* gaseous ReH(CO)5: PBE0-D3(BJ) distance from the central Re to the ligand H atom 1.726 Å, distance from the central Re to the ligand C atom 1.989 Å, IAO charge on the central Re 0.39 e, QTAIM charge on the central Re 1.28 e
* gas-phase formation of ReHF5 and SiH3SiH2F from ReF6 and Si2H6 via ligand exchange: ωB97X-D3(BJ) length of the new rhenium–hydrogen bond in the first reaction product 1.64 Å, Mayer bond order of the new Re-H bond in the first product 0.95, Hirshfeld partial charge on the Re atom of the first product 0.83 e, Si-F distance (new bond, second product) 1.61 Å, MBO(Si–F) for the new bond in the second product 1.06, Hirshfeld (stockholder) charge on the reaction-centre Si of the second product 0.33 e